compound	space group	system	method	remark	result
CsAlBiH	P3m1	-	DFT-r2SCAN	-	cell parameter a 4.575 Å; c-axis lattice parameter 6.718 Å; density 5.043 g/cm3; average distance from each atom to its closest neighbor 2.243 Å; average Al nearest-neighbor distance 1.645 Å
Ag3ZnIn8	Pm-3m	-	DFT-PBEsol	-	ΔEf -0.02 eV per atom
La5Sn3I	P6_3/mcm	Se dopant on an I site (Se_I), 1 of 4 replaced	DFT-HSE06	-	substitutional energy -1.83 eV
Bi5SbSe3Te6	Cm	-	rVV10	-	ΔEf -0.26 eV per atom
PdAu	Pmma	neutral missing Pd atom (V_Pd), 32-atom simulation cell, Au-rich chemical potentials	DFT-HSE06	doubtful: it includes the strain energy of another functional's geometry	formation energy 0.76 eV
ZnGa5O8	I-4m2	neutral missing Ga atom (V_Ga) (6-fold site), calculated in a cell of 28 atoms	DFT (LDA)	-	D(E) averaged from about 0.4 eV below to about 0.4 eV above EF 0.329 states/eV per atom
Hf3TiS4Se4	Cm	two-dimensional (2D) nanosheet, 2 monolayers	HSE03	-	electron affinity χ 5.25 eV
1T-NbSe2	-	Re dopant on a Nb site (Re_Nb), 1 of 9 replaced	GFN1-xTB (tight binding)	doubtful: it relaxed to a cell whose proportions differ from the given one's by over 8%	D(E) averaged from about 0.4 eV below to about 0.4 eV above EF 0.891 states/eV per atom
Mo2Ir3Co3	P-6m2	W substituting for Mo (site 1 of 2), 1 in 6	HISS	-	D(E) averaged from about 0.4 eV below to about 0.4 eV above EF 0.307 states/eV per atom; spin polarization around the Fermi energy 4.43 %; total spin magnetic moment of the cell 17.55 μB; maximum site-projected spin moment 2.227 μB
Sr2Cu2ZnO2S2	I4/mmm	-	DFT-HSE06	-	ΔEf -1.58 eV per atom
Mn2SnS6	C2/m	neutral missing S atom (V_S) (next to 1 Mn and 2 Sn), calculated in a cell of 27 atoms	PBEsol+DMFT	-	largest lasting magnetic moment of any d shell in the paramagnetic regime 3.868 μB; largest unscreened (instantaneous) d-shell local moment 4.000 μB
Fr3As(0001) surface	P6_3/mmc	thickness t = 11.3 Å	DFT-r2SCAN	-	average distance from each atom to its closest neighbor 3.822 Å; distance between the top and bottom atomic planes of the slab 9.834 Å; closest atom–atom distance 3.748 Å
Cu7BiO12	Im-3	neutral missing O atom (V_O), calculated in a cell of 40 atoms	DFT-PBEsol	-	D(E) averaged from about 0.4 eV below to about 0.4 eV above EF 0.516 states/eV per atom
Ir3InB	Pm-3m	neutral missing In atom (V_In), 40-site supercell, all Δμ = 0 relative to the elemental phases	r2SCAN+rVV10	-	formation energy 2.98 eV
Ta5Nb2MoC8	C2/m	Bi dopant on a Ta site (Bi_Ta) (site 1 of 4), 1 of 10 replaced	DFT-HSE06	-	D(E) averaged from about 0.4 eV below to about 0.4 eV above EF 0.283 states/eV per atom
CsRbCdSnTe4	I222	-	DFT-r2SCAN	-	hole effective mass mh* harmonically averaged over directions 0.604 m_e; ΔE_mix vs. I-42m Rb2CdSnTe4 and I-42m Cs2CdSnTe4 3.340 meV/atom
CaZn2AlSi	Imm2	(010) surface, 12.3 Å film	DFT-PBEsol	-	WF 3.86 eV
Fe5PtPd3Ni(110) surface	P4mm	thickness t = 7.5 Å	r2SCAN+rVV10	-	D(E) averaged from about 0.2 eV below to about 0.2 eV above EF 0.693 states/eV per atom; spin polarization around the Fermi energy -65.63 %; maximum site-projected spin moment 3.420 μB
Ba3Au2Ge4	-	(001) thin film, thickness ≈ 9 Å, indices referred to the ordered cell, La substituted for the outermost Ba	HSE03	-	WF 3.87 eV
YNbSe4	I41/a	-	DFT-PBEsol	-	me* 1.06 m_e
Ga2Al2TeSe3	P3m1	neutral missing Se atom (V_Se) (site 2 of 6), 48-site supercell, all Δμ = 0 relative to the elemental phases	HSE06+D3(BJ)	doubtful: it includes the strain energy of another functional's geometry	formation energy 3.66 eV
trirutile NiTa2O6	-	Hf dopant on a Ni site (Hf_Ni), 1 of 4 replaced	DFT-HSE06	-	calculated maximum gap around the Fermi energy 3.145 eV; calculated HOMO-LUMO gap 0.000 eV; total spin magnetic moment of the cell 4 μB; maximum site-projected spin moment 1.595 μB
Rb2NaLiTe2	P-4m2	-	DFT-PBEsol	doubtful	hole effective mass mh* harmonically averaged over directions 0.860 m_e
Ti3Mo2	-	(0001) thin film, t_film ≈ 9 Å, surface ∥ parent {111}_cubic, outermost Ti → V	DFT-PBEsol	-	magnetization M 0.21 μB/atom